First-principles data

1. Ag2GaSe2I (space group I-4m2), element: Ag: a learned potential, harmonic, on a structure that the potential relaxed and DFT didn't lowest zone-center optical phonon frequency (MLIP, imaginary shown as negative) 21 cm^-1, highest Γ-point phonon frequency without LO-TO splitting (machine-learning potential) 275 cm^-1, lowest phonon frequency at cell-doubling wavevectors from a machine-learning potential (negative if imaginary) -11 cm^-1, MLIP minimum phonon frequency ω_min (negative if imaginary, otherwise 0) -11 cm^-1, maximum phonon frequency (machine-learning potential) 284 cm^-1
2. BaNb2Si3O12 (space group P2_13): a learned potential, harmonic, on a structure that the potential relaxed and DFT didn't lowest zone-center optical phonon frequency (MLIP, imaginary shown as negative) 54 cm^-1, highest Γ-point phonon frequency without LO-TO splitting (machine-learning potential) 1149 cm^-1, lowest phonon frequency at cell-doubling wavevectors from a machine-learning potential (negative if imaginary) 53 cm^-1, MLIP minimum phonon frequency ω_min (negative if imaginary, otherwise 0) 0 cm^-1, maximum phonon frequency (machine-learning potential) 1155 cm^-1, average vibrational frequency calculated with a machine-learned force field 458 cm^-1